First-principles data

Task: estimate the HSE result for AlGaN2 (#156) ((1,1) superlattice).
Answer: shear modulus (Hill average) 123.2 GPa, Young's modulus (Hill average) 294.1 GPa, Poisson's ratio (Hill average) 0.193, Vickers hardness (empirical estimate) 18.61 GPa, longitudinal speed of sound in a polycrystal 8.234 km/s and transverse speed of sound in a polycrystal 5.077 km/s

Task: estimate the MACE-MPA-0 (machine-learned potential) result for Mn5Fe (#65).
Answer: shear modulus (Hill average) 69.89 GPa, Young's modulus (Hill average) 181.9 GPa, highest zone-centre vibration of the computed cell 182.8 cm⁻¹, Poisson's ratio (Hill average) 0.301, longitudinal speed of sound in a polycrystal 5.442 km/s and transverse speed of sound in a polycrystal 2.904 km/s

Task: estimate the PET-OMat-S (machine-learned potential) result for TiCrMn (#107).
Answer: shear modulus (Hill average) 93.55 GPa, Young's modulus (Hill average) 239.4 GPa, elastic constant C11 335.8 GPa, elastic constant C12 105.5 GPa, elastic constant C13 114.5 GPa and elastic constant C33 288.5 GPa

Q: What does EAM (force field) give for FeCoNiPt (#6) ((2,2) superlattice)?
A: The shear modulus (Hill average) is 50.58 GPa, the Young's modulus (Hill average) is 138.6 GPa, the Poisson's ratio (Hill average) is 0.370, the longitudinal speed of sound in a polycrystal is 4.351 km/s, the transverse speed of sound in a polycrystal is 1.978 km/s and the elastic Debye temperature is 291.3 K.

Task: estimate the PET-OMat-S (machine-learned potential) result for Cs2BiSbTe4 (Pm) (1 + 1 superlattice).
Answer: shear modulus (Hill average) 12.03 GPa, Young's modulus (Hill average) 30.94 GPa, Poisson's ratio (Hill average) 0.285, longitudinal speed of sound in a polycrystal 2.689 km/s, transverse speed of sound in a polycrystal 1.473 km/s and elastic Debye temperature 141.3 K

Task: estimate the PET-OMat-S (machine-learned potential) result for NaLiPbGeBr3Cl3 (#146) ((1,1) superlattice).
Answer: shear modulus (Hill average) 5.92 GPa, Young's modulus (Hill average) 14.49 GPa, elastic constant C11 18.16 GPa, elastic constant C12 6.81 GPa, elastic constant C13 4.23 GPa and elastic constant C33 13.29 GPa

Task: estimate the GGA-PBEsol result for TiRhCu2Ni2 (#44) ((1,1) superlattice).
Answer: shear modulus (Hill average) 91.75 GPa, Young's modulus (Hill average) 240.2 GPa, highest zone-centre vibration of the computed cell 427.3 cm⁻¹, Poisson's ratio (Hill average) 0.309, longitudinal speed of sound in a polycrystal 6.029 km/s and transverse speed of sound in a polycrystal 3.171 km/s

Task: estimate the PET-OMat-S (machine-learned potential) result for L10 NiFe (P4/mmm).
Answer: shear modulus (Hill average) 85.11 GPa, Young's modulus (Hill average) 219.1 GPa, elastic constant C11 327.0 GPa, elastic constant C12 28.86 GPa, elastic constant C13 140.7 GPa and elastic constant C33 283.5 GPa